With r2SCAN+rVV10, we obtain for AsSeBr (P3m1) a directional harmonic mean hole mass ⟨1/mh*⟩⁻¹ of 0.707 mₑ and an optical transition energy (median) of 3.556 eV.
Calculations on WNi4Al (F-43m) (on the lattice of WMn4Al) with MACE-MPA-0 (machine-learned potential) yield a G_Hill of 69.40 GPa, a VRH-averaged elastic modulus E of 185.2 GPa, an elastic stiffness c11 of 253.8 GPa, an elastic stiffness c12 of 152.1 GPa, an elastic stiffness c44 of 85.44 GPa and a Poisson's ratio νH in the Hill approximation of 0.334.